| crystal | symmetry | case | functional | remark | calculated band gap [eV] |
|---|---|---|---|---|---|
| NiSeO3 | Pnma, No. 62 | - | HSE | not the ground state | 4.17 |
| RhSnTe | P21/c, No. 14 | (1 0 0) face, 11.8 Å slab | HSE | - | 0.30 |
| RbSr2TaO5 | Immm, No. 71 | - | HSE03+SOC | - | 4.64 |
| YHfP2 | - | (11-20) thin film, ca. 8 Å thick, in the ordered crystal's own setting | HSE12s | - | 0.00 |
| Hf4Se | - | (100) film, about 8 Å thick, with Sn for the outermost Hf | GGA-PBEsol | - | 0.00 |
| BiSb5Se6Te3 | Cm, No. 8 | atomically thin sheet, 1-layer | HSE06+D3(BJ) | - | 1.22 |
| PbSn4S5 | I4, No. 79 | (1 0 0) face, 18.3 Å slab | GGA-PBEsol | doubtful: the cells may differ in a second way, such as a distortion that only some of them made, so their differences needn't come from the stated change | 0.78 |
| AgCuAl2Se4 | I-42m | (100) surface, 14.0 Å film | HISS+SOC | - | 1.66 |
| Hf3RhCo2 | P4/mmm, No. 123 | (1 1 0) face, 8.9 Å slab | GGA-PBEsol | - | 0.00 |
| Ba3Sr2Pt | Immm, No. 71 | (1 0 0) face, 8.8 Å slab | r²SCAN | - | 0.00 |
| KBiSSe | Cm, No. 8 | - | r²SCAN0 | - | 2.79 |
| Sc3CoCu2 | Cmmm, No. 65 | (0 1 0) face, 20.2 Å slab | HSE | - | 0.00 |